Within r2SCAN+rVV10, F4̄3m ZnTe(100) on a Fm3̄m KF(100) substrate is found to have an ideal work of separation of 0.385 J m⁻², a shortest film–substrate distance of 2.02 Å and an interfacial dipole energy of 2.81 eV.

Within r2SCAN+rVV10, Pca2₁ Bi₂MoO₆(100) on a P2₁/c La₂Si₂O₇(011) substrate is found to have an ideal work of separation of 1.22 J m⁻², a shortest film–substrate distance of 2.10 Å and an interfacial dipole energy of 1.80 eV.

Within r2SCAN+rVV10, I4/mcm Ba₃SiO₅(112) on an I4̄2d CuGaS₂(110) substrate is found to have an ideal work of separation of 0.684 J m⁻², a shortest film–substrate distance of 1.81 Å and an interfacial dipole energy of -1.78 eV.

Im3̄m Ta(110) on a P6₃mc BeO(112̄0) substrate was studied in r2SCAN+rVV10 (remark: this method failed a lab check: work of separation), where its ideal work of separation equals 1.34 J m⁻².

Pnma CsPbBr₃(010) on a Fm3̄m BaO(100) substrate was studied in r2SCAN+rVV10, where its ideal work of separation equals 0.552 J m⁻², its shortest film–substrate distance equals 2.20 Å and its interfacial dipole energy equals 1.91 eV.

Within r2SCAN+rVV10, R3̄m CaCN₂(011̄2) on an I4/mmm Ba₂ZnN₂(001) substrate is found to have an ideal work of separation of 0.561 J m⁻², a shortest film–substrate distance of 2.44 Å and an interfacial dipole energy of 0.275 eV.

Ccce AuSn₄(010) on a P4/nmm Bi₂OS₂(001) substrate was studied in r2SCAN+rVV10 (remark: this method failed a lab check: work of separation), where its ideal work of separation equals 0.418 J m⁻².

P4/mcc TaTe₄(100) on a P4/ncc Sr₃SiO₅(101) substrate was studied in r2SCAN+rVV10 (remark: this method failed a lab check: work of separation), where its ideal work of separation equals 0.755 J m⁻².

I4̄2d CuBSe₂(110) on a R3̄m Bi₂Se₃(0001) substrate was studied in r2SCAN+rVV10, where its ideal work of separation equals 0.242 J m⁻², its shortest film–substrate distance equals 3.32 Å and its interfacial dipole energy equals -0.160 eV.

Fm-3m Au(100) on P-6m2 MoC(10-10), fit 3 was studied in r2SCAN+rVV10, where its ideal work of separation equals 2.86 J m⁻², its shortest film–substrate distance equals 2.16 Å and its contact potential equals -0.228 eV.

Within r2SCAN+rVV10, Im3̄m Mo(110) on a P3̄m1 PtTe₂(0001) substrate is found to have an ideal work of separation of 2.07 J m⁻², a shortest film–substrate distance of 2.66 Å and a contact potential of 0.205 eV.

Within r2SCAN+rVV10, Fm3̄m SnTe(100) on a F4̄3m InP(110) substrate is found to have an ideal work of separation of 0.504 J m⁻², a shortest film–substrate distance of 2.65 Å and an interfacial dipole energy of -0.176 eV.

Within r2SCAN+rVV10, P6₃/mmc Zr(101̄1) on a Fm3̄m SnF₃(100) substrate (remark: this method failed a lab check: work of separation) is found to have an ideal work of separation of 3.42 J m⁻².

Fm3̄m ScS(100) on a Pm3̄m ScAl₃(100) substrate was studied in r2SCAN+rVV10, where its ideal work of separation equals 1.20 J m⁻², its shortest film–substrate distance equals 2.98 Å and its contact potential equals -1.69 eV.

Im-3m V(100) on Cmcm InBr(010) was studied in r2SCAN+rVV10 (remark: this method failed a lab check: work of separation), where its ideal work of separation equals 1.54 J m⁻².

Within r2SCAN+rVV10, P6₃/mmc Ti₃AlC₂(0001) on a R3̄m Ba₂NF(0001) substrate (remark: this method failed a lab check: work of separation) is found to have an ideal work of separation of 1.68 J m⁻².

NiAl(110) on CaZrO3(001) (orthorhombic perovskite structure) was studied in r2SCAN+rVV10 (remark: this method failed a lab check: a work of adhesion's change between two substrates), where its ideal work of separation equals 1.40 J m⁻², its work of adhesion (capped at twice the metal surface energy) equals 1.40 J m⁻² and its Young's contact angle equals 107 deg.

Within r2SCAN+rVV10, P63/mmc WS2(0001) on P42/mnm ZnF2(101) is found to have an ideal work of separation of 0.342 J m⁻², a shortest film–substrate distance of 2.94 Å and an interfacial dipole energy of -0.406 eV.

Cmcm CaPtO₃(010) on a C222₁ Y₃TaO₇(110) substrate was studied in r2SCAN+rVV10, where its ideal work of separation equals 2.03 J m⁻², its shortest film–substrate distance equals 2.04 Å and its interfacial dipole energy equals 1.05 eV.

P4₂/mnm TiO₂(100) on a P6₃/mmc MoTe₂(0001) substrate was studied in r2SCAN+rVV10, where its ideal work of separation equals 0.306 J m⁻², its shortest film–substrate distance equals 3.29 Å and its interfacial dipole energy equals 0.398 eV.

P42/mnm MoO2(100) on C2221 Y3TaO7(110) was studied in r2SCAN+rVV10 (remark: this method failed a lab check: work of separation), where its ideal work of separation equals 1.86 J m⁻².

Pbcn V2C(111) on Fm-3m SrTe(100) was studied in r2SCAN+rVV10 (remark: this method failed a lab check: work of separation), where its ideal work of separation equals 1.25 J m⁻².

Within r2SCAN+rVV10, I4/mmm In(001) on a P4/mmm CoPt(101) substrate, fit 3 is found to have an ideal work of separation of 2.36 J m⁻², a shortest film–substrate distance of 2.65 Å and a contact potential of -1.15 eV.

Within r2SCAN+rVV10, P4̄m2 InGaP₂(112) [zincblende (110)] on a Fd3̄m ZnGa₂O₄(110) substrate is found to have an ideal work of separation of 1.34 J m⁻², a shortest film–substrate distance of 1.98 Å and an interfacial dipole energy of -0.0878 eV.